PBEsol predicts that cubic K₂SiF₆(110) surface (Fm-3m, no. 225) (8.6 Å film) has a surface energy of 0.19 J/m².
PBEsol gives In₆As₃SbP₂(10-10) surface (P31m, no. 157) (6.4 Å film) a surface energy of 0.55 J/m².
PBE gives the (11-20) surface of RuNiGe4 (R-3m) (8.1 Å film) (remark: doubtful: it includes the strain energy of another functional's geometry) a surface energy of 0.87 J/m².
MEAM (force field) gives CoNi₂(0001) surface (P-3m1, no. 164) (6.0 Å film) a surface energy of 1.58 J/m².
PET-OMat-S (machine-learned potential) gives the (100) surface of MnNbO4 (I-4m2) (5.9 Å film) a surface energy of 0.51 J/m².
PET-MAD-S 1.6 (machine-learned potential) predicts that WPb₂(0001) surface (P6₂22, no. 180) (7.6 Å film) has a surface energy of 0.56 J/m².
PBEsol gives the (100) surface of Cu2TlTe2 (I4/mmm) (5.9 Å film) a surface energy of 0.38 J/m².
PET-OMat-S (machine-learned potential) predicts that the (100) surface of InAl2P2As (Imm2) (4.0 Å film) has a surface energy of 0.57 J/m².